Q: What does RPBE give for the (101̄0) D019 Fe₃Ge surface?
A: The adsorption energy of H by RPBE is -0.49 eV, the adsorption energy of N by RPBE is -0.20 eV and the adsorption energy of H less that of N by RPBE is -0.286 eV.

Task: estimate the RPBE result for the (3 1 0) ordered Hf₀.₈Zr₀.₂C surface (space group No. 87) (slab: large).
Answer: adsorption energy of H by RPBE -0.42 eV

Q: What does RPBE give for the (1 0 0) NaNi₄Zn₈ surface (space group No. 139) (remark: relaxed again to a volume 8% larger than its try's)?
A: The adsorption energy of H by RPBE is -0.33 eV, the adsorption energy of CO by RPBE is -1.193 eV and the adsorption energy of H less that of CO by RPBE is 0.86 eV.

Q: What does RPBE give for the (0001) surface of zirconium monoboride (ZrB) (space group No. 166)?
A: The adsorption energy of H by RPBE is -1.06 eV.